GaN (space group No. 186), lattice Ga atom given an initial recoil energy, wz, primary knock-on atom with 4 N neighbours, 192 atoms, T = 0 K, launched along [0.78 0.11 -0.89 -1], 52° off a bond, passing 1.1 Å from the Ga atom 4.4 Å downrange, one run at E_PKA = 29.7 eV / r2SCAN molecular dynamics / time of maximum potential energy 97.0 fs / PKA displacement at the potential energy maximum 3.50 Å / Ga–Ga distance of closest approach in the simulation cell 1.76 Å / d_min(Ga–N) reached in the cell 1.61 Å / N–N distance of closest approach in the simulation cell 2.40 Å
BN, recoiling B atom, hexagonal BN structure, bonded to 3 N, 192-atom cell at 0 K, at r2SCAN+rVV10's lattice, kicked about 3° off [0001], 88° from pointing at a bonded neighbour, on a line that passes 0.2 Å from the N atom 3.2 Å ahead, one trajectory after a recoil of 39.1 eV / r2SCAN molecular dynamics / time of maximum potential energy 10.9 fs / PKA displacement at the potential energy maximum 2.37 Å / B–B distance of closest approach in the simulation cell 1.65 Å / d_min(B–N) reached in the cell 0.92 Å / N–N distance of closest approach in the simulation cell 1.23 Å